DFT results

formula & symmetry & functional & remark & E$_{f}$ [eV per atom] \\
\hline
tetragonal Mg$_{3}$RhCu$_{2}$ & P4/mmm & rev-vdW-DF2 & doubtful: it includes the strain energy of another functional's geometry & -0.24 \\